DFT results

* amorphous In-Ga-Zn oxide (In:Ga:Zn = 1:1:2), O atom (bonded to 2 In and 1 Ga at 1.85 to 2.20 Å), defect-free, quenched sample 1: r2SCAN (remark: such values missed their lab check; a learned potential made the glass) nuclear quadrupole coupling constant C_Q of ¹⁷O 4.10 MHz, η (EFG) 0.35
* Cl on O's site in a stack of monoclinic HfO2(001) between TaN(001) electrodes, at interface 1, 2.2 Å away from the last atomic plane of the electrode, bonded to 2×Hf and 1×Ta, 7.5×10¹³ cm⁻²: r2SCAN (remark: one site in one model) ΔN_Bader of the electrode due to the defect (positive for electrons gained) 0.25, shortest bond length of the Cl atom, to Ta 2.48 Å, atoms-in-molecules (AIM) net charge on the chlorine atom -0.77 e
* N on O's site in amorphous In-Ga-Zn oxide (In:Ga:Zn = 1:2:1), at an O site originally bonded to Zn at 1.87 Å, Zn at 1.91 Å, In at 1.99 Å, Fermi level at the conduction band minimum, against ½N2 and ½O2: HISS (remark: a learned potential made the glass; not checked against measurements, and a related check on crystals missed; a single hole may be bound too weakly; one site in one model; includes a lasting rearrangement of the glass) defect formation energy E^f[X^q] for q = 0 4.23 eV
* the reaction Ru(CH3CH(CH2)CH3)Cl(CO)3* + H* → RuCl(CO)3* + CH3CH(CH3)CH3* on Al-terminated RuAl(100): harmonic transition-state theory on optB88-vdW//rev-vdW-DF2 (remark: the same calculation in rev-vdW-DF2 missed its lab check on barriers) 200 °C forward rate constant per site at unit coverages, log10(k/s⁻¹) -3.3, 300 °C forward rate constant per site at unit coverages, log10(k/s⁻¹) -0.4, 400 °C forward rate constant per site at unit coverages, log10(k/s⁻¹) 1.7, log10 of the reverse rate constant in s⁻¹ at 300 °C, per site at unit coverages -7.2
* amorphous InZnO_x (In/Zn = 2/1), O atom (bonded to 4 In at 2.14 to 2.28 Å) (the highest in coupling of 3 such), defect-free quenched configuration #1: r2SCAN (remark: such values missed their lab check; a learned potential made the glass) nuclear quadrupole coupling constant C_Q of ¹⁷O 3.04 MHz, η (EFG) 0.12
* amorphous Al2O3 with 7.2 F per nm², surface Al atom (bonded to 2 F and O, and to F of the adsorbate; 0.2 Å below the adsorbate-free surface's top heavy atom) beside intact adsorbed BF3, coverage 0.90 per nm²: HSE06 ΔSCF on r2SCAN+rVV10 geometries (remark: its lab check passed, but had no case like this; one small patch, and a learned potential made the glass; the surface is metastable, as it has a lower form; its calibration, in a metal, may not carry over; a bond of the surface opens) Al 2p3/2 XPS peak position on a binding-energy scale zeroed at the adsorbate-free surface's vacuum level and calibrated with one measured line 81.34 eV
* elementary step Ir(CH2CHCH2)3* + O* → Ir(CH2CHCH2)2(CH2CCH2)* + OH* on Ir(111): harmonic transition-state theory on optB88-vdW//rev-vdW-DF2 (remark: the same calculation in rev-vdW-DF2 missed its lab check on barriers; a lower path, on which other bonds change too, may exist) 200 °C forward rate constant per site at unit coverages, log10(k/s⁻¹) 2.1, 300 °C forward rate constant per site at unit coverages, log10(k/s⁻¹) 4.1, 400 °C forward rate constant per site at unit coverages, log10(k/s⁻¹) 5.4, log10 of the reverse rate constant in s⁻¹ at 300 °C, per site at unit coverages -16.8
* amorphous SiO2 with 4.1 OH per nm², C atom (in a molecule with no bond to the surface; bonded to H, C and 2 Co) of intact adsorbed dicobalt hexacarbonyl tert-butylacetylene, coverage 0.69 per nm²: HSE06 ΔSCF on r2SCAN+rVV10 geometries (remark: its lab check passed, but had no case like this; one small patch, and a learned potential made the glass; the surface is metastable, as it has a lower form) C 1s XPS peak position on a binding-energy scale zeroed at the adsorbate-free surface's vacuum level and calibrated with one measured line 289.51 eV
* single Hf atom on freestanding pristine monolayer 1T-SnS2, where the adatom comes to rest: r2SCAN+rVV10 (remark: the spin state depends on the k-mesh) Hf magnetic moment (Hirshfeld) 0.09 μB, net spin moment 2 μB
* bare W(110), tetrakis(dimethylamido)hafnium adsorbed on a full inhibitor layer of HCOOH (bound by HCOOH → CHO2* + ½ H2; 7.4 per nm²), less one molecule per cell,, 1.48 nm² cell, gas at 10 Pa: transition-state theory on r2SCAN+rVV10 (remark: not checked against measurements; a better pose may have been missed; with estimated vibrations) log10 θ_mol,eq (fractional, non-reactive) at 250 °C -7.0
* PtAl2 intermetallic (Fm-3m), Al self-interstitial (Al(i)): r2SCAN + defect scattering theory (remark: not checked against measurements) residual resistivity per atomic percent in the dilute limit 2.97 μΩ cm per at.%
* gaseous Ir(thd)(CO)2, thd: 2,2,6,6-tetramethyl-3,5-heptanedionato: ωB97M-V//PBE0-D3(BJ) ground-spin-state multiplicity 1
* amorphous InGaO_x (In/Ga = 2/1), O atom (bonded to 3 In and 1 Ga; to 2 In and 1 Ga without the defect; 3.65 Å from the defect) at an O vacancy holding two H (charge 0; as two H on metals; the missing O was bonded to 4 In; nearest metals In at 2.1 Å, In at 2.2 Å, In at 2.6 Å, In at 2.6 Å and In at 3.5 Å): LAK on r2SCAN geometries (remark: such values missed their lab check; a learned potential made the glass) nuclear quadrupole coupling constant C_Q of ¹⁷O -2.82 MHz
* H-containing amorphous SiOCN (11 at.% H, simulated as Si40O40N18C10H14), reaction Si-O + NH3 → Si-NH2 + H-O of one molecule with one Si-O bond, at one 1.68 Å bond picked for a low transition state, with the attacked Si bonded to 2 O, 1 N and 1 C, and the leaving O to 2 Si at an angle of 153° to the bond: transition-state theory on r2SCAN+rVV10 (remark: not checked against measurements; the glass is a bond-switching model; other bonds change too; the highest of 2 saddles; includes the molecule's move from another atom, where it may react more easily; no tunnelling or back reaction) log10 prefactor (s⁻¹, incl. ZPE term, 25 °C) 13.4, base-10 logarithm of the unimolecular rate constant in s⁻¹ for reaction of the pre-reactive complex at 400 °C 6.7, log10 prefactor (s⁻¹, incl. ZPE term, 400 °C) 13.3, base-10 logarithm of the unimolecular rate constant in s⁻¹ for reaction of the pre-reactive complex at 900 °C 9.5, log10 prefactor (s⁻¹, incl. ZPE term, 900 °C) 13.2
* diamond cubic Si, substitutional Ge dopant complexed with the vacancy (Ge(Si)–V(Si)), ground-state structure at each charge state q: r2SCAN (remark: the spin is unsure) P_min (q = 0), lowest principal value of the elastic dipole tensor Pij (P > 0 for expansion) -17.1 eV, intermediate principal elastic dipole component, charge 0 (sign convention: positive = expansive) -16.9 eV, P1 in the 0 charge state (elastic dipole principal values ordered P1 ≥ P2 ≥ P3, positive for dilatation of the crystal) 1.8 eV
* Mo(110) (clean surface), reaction [C4H9O3P]H* + MoCl5 → [C4H9O3P]MoCl4* + HCl at a full inhibitor layer of butylphosphonic acid (bound by BuPO3H2 → PC4H10O3* + ½ H2; 5.9 per nm²), less one molecule per cell,, lateral cell area: 1.54 nm²: optB88-vdW//r2SCAN+rVV10 (remark: not checked against measurements; the reference layer relaxed to a lower form) ΔE_rxn (separated reactants → separated products) 0.21 eV